Simulation summary

SnWO5 [Cc]
functional: TPSS
remark: doubtful
hole effective mass mh* harmonically averaged over directions: 8.800 m₀

InGaSSe, sheet
functional: HSE06@PBE
calculated Eg^dir: 2.168 eV

La6ZnPbC2 [P4/mmm]
functional: SevenNet-l3i5 (machine-learned potential)
remark: without LO-TO splitting
highest Γ-point phonon frequency: 325 cm^-1

cementite (Fe3C), uniaxially strained by -2% along [001]
functional: RPBE
mean density of states in a window of roughly ±0.4 eV centred on EF: 0.820 states/eV per atom
spin polarization ratio near the Fermi energy: -23.59 %
maximum local spin moment: 2.032 μB